DFT results

With HISS, we obtain for Pb on Hf's site in monoclinic HfO2 (P21/c) (net spin 0 μB at charge 0 and 1 μB at charge -1) (remark: one charge is never the lowest (negative U); the host also self-traps holes; such values missed their lab check) a vertical transition energy for radiative hole capture, initial charge state -1 of 2.73 eV and a vertical hole photoionization energy of the defect in charge state 0 of 5.36 eV.